Computed values

Formula  Symmetry  System  Functional  Remark  Result
Cd1 Pb1 Te2  #166  neutral antisite lead on the tellurium sublattice, 28-atom cell  LDA  -  average DOS within approximately ±0.4 eV of the Fermi level 0.288 states/eV per atom
Ca1 In2 La1  #139  -  GGA-PBEsol  -  average DOS within approximately ±0.4 eV of the Fermi level 0.662 states/eV per atom; mixing energy relative to CaIn and LaIn in the I4/mmm structure -7.810 meV per atom
C5 Ge1 Si6  #1  -  PBE+D3(BJ)  -  average DOS within approximately ±0.4 eV of the Fermi level 0.096 states/eV per atom
B1 C2 Nb1 V2  #156  -  GGA-PBE  -  average DOS within approximately ±0.4 eV of the Fermi level 0.513 states/eV per atom; mixing energy relative to V2NbC3 and V2NbB3 in the P-3m1 structure 18.13 meV per atom
Cr2 S1 Se1 Te4 V1  -  neutral antisite vanadium on the chromium sublattice (6-fold site) in a sheet, 27-atom cell  r²SCAN  not the ground state  average DOS within approximately ±0.4 eV of the Fermi level 0.536 states/eV per atom; electron spin polarization in an energy window around E_F 20.01 %; net spin magnetic moment per cell 15.54 Bohr magnetons; maximum local spin moment 2.447 Bohr magnetons
AuSn4  C2/c  neutral H interstitial, 30-atom cell  GGA-PBEsol  -  average DOS within approximately ±0.4 eV of the Fermi level 0.387 states/eV per atom
CuPt-ordered Ga2AsSb  R3m  -  r²SCAN  -  average DOS within approximately ±0.4 eV of the Fermi level 0.026 states/eV per atom
Hf1 N3 Ti2  #139  neutral hafnium vacancy defect, 30-atom cell  GGA-PBEsol  -  average DOS within approximately ±0.4 eV of the Fermi level 0.330 states/eV per atom
Al1 La1 Ni4  #187  cadmium atom occupying an aluminum lattice site, 1 in 6  r²SCAN  -  average DOS within approximately ±0.4 eV of the Fermi level 0.659 states/eV per atom
Cd3 Sc1  #194  -  GGA-PBE  -  average DOS within approximately ±0.4 eV of the Fermi level 0.609 states/eV per atom
ordered Zr0.4Ti0.6N  #166  -  GGA-PBEsol  -  average DOS within approximately ±0.4 eV of the Fermi level 0.381 states/eV per atom
Cr1 Se1 Ta3 Te7  -  2D slab  LDA  -  average DOS within approximately ±0.4 eV of the Fermi level 0.436 states/eV per atom; electron spin polarization in an energy window around E_F 16.29 %; maximum local spin moment 1.380 Bohr magnetons; mixing enthalpy ΔH_mix with respect to Ta3CrSe8 and Ta3CrTe8 in the same 2D structure -6.365 meV per atom
Ni1 Si4 Ti3  #6  germanium atom occupying a silicon lattice site (10-fold site), 12.5% Ge  LDA  -  average DOS within approximately ±0.4 eV of the Fermi level 0.501 states/eV per atom
Co2 Zr1  #227  hafnium atom occupying a zirconium lattice site, 25% Hf  RPBE  -  average DOS within approximately ±0.4 eV of the Fermi level 1.251 states/eV per atom
Al2 Ir1 Pt1  #123  -  LDA  -  average DOS within approximately ±0.4 eV of the Fermi level 0.248 states/eV per atom
Ti3Mo3Al2C4  P3m1  Mn substituting for Mo (site 1 of 3), 16.7% Mn  GGA-PBE  -  average DOS within approximately ±0.4 eV of the Fermi level 0.445 states/eV per atom; electron spin polarization in an energy window around E_F -5.26 %; net spin magnetic moment per cell 1.966 Bohr magnetons; maximum local spin moment 1.771 Bohr magnetons
ordered Ta0.5Nb0.5STe  #187  -  GGA-PBE  doubtful  average DOS within approximately ±0.4 eV of the Fermi level 0.783 states/eV per atom
Ag1 Fe3  #221  -  r²SCAN  -  average DOS within approximately ±0.4 eV of the Fermi level 0.824 states/eV per atom; electron spin polarization in an energy window around E_F -68.23 %; maximum local spin moment 2.856 Bohr magnetons
TaWMo  P3m1  -  GGA-PBE  -  average DOS within approximately ±0.4 eV of the Fermi level 0.508 states/eV per atom
Be12 Pt1  #139  -  r²SCAN  -  average DOS within approximately ±0.4 eV of the Fermi level 0.142 states/eV per atom
ZrTiN2  R-3m  Pb substituting for Ti, 1 in 7  GGA-PBEsol  -  average DOS within approximately ±0.4 eV of the Fermi level 0.366 states/eV per atom
Cu5 Pt1  #164  iron atom occupying a copper lattice site (site 3 of 3), 20% Fe  r²SCAN  -  average DOS within approximately ±0.4 eV of the Fermi level 0.756 states/eV per atom
Pt  #225  substitutional palladium dopant, 1 in 27  r²SCAN  -  average DOS within approximately ±0.4 eV of the Fermi level 1.486 states/eV per atom
Cr1 Mo3 N4  #164  -  r²SCAN  -  average DOS within approximately ±0.4 eV of the Fermi level 0.466 states/eV per atom